Simulation summary

Crystal & System & Theory & Remark & ⁷¹Ga quadrupole coupling C_Q (eQV_zz/h) [MHz] & EFG asymmetry parameter η \\
\hline
amorphous phase of In-Ga-Zn-O with 1:1:2 cation stoichiometry & Ga atom (bonded to 5 O; 3.99 Å from the defect) at an O vacancy (charge 0; the missing O was bonded to 1 Ga and 2 Zn; nearest metals Ga at 1.5 Å, Zn at 1.6 Å, Zn at 2.0 Å, Zn at 3.5 Å and Zn at 3.6 Å) & r2SCAN & such values missed their lab check; a learned potential made the glass & -21.2 & 0.63 \\